Computed values

crystal	symmetry	method	result
Al<sub>2</sub>SbAs	P-4m2	PBEsol	volumetric mass density 4.000 g/cc; average distance from each atom to its closest neighbor 2.535 angstrom; cell parameter a 4.190 angstrom; unit-cell edge length c 5.927 angstrom; ⟨d⟩ from the Sb site to its 4 NNs 2.634 angstrom
SbO<sub>2</sub>	I4<sub>1</sub>/amd	WC	electronic DOS in a window of about ±0.2 eV centered on the Fermi energy 0.229 states/eV per atom